{"formula": "platinum (Pt)", "sg": "Fm-3m", "case": "P substituting for Pt at an intrinsic stacking fault (ISF) on (111)", "xc": "DFT (r2SCAN)", "remark": "this method missed its lab check; a lower structure may be missing", "Δγ per 1% of sites (dilute random solution estimate) [mJ/m²]": -19.5}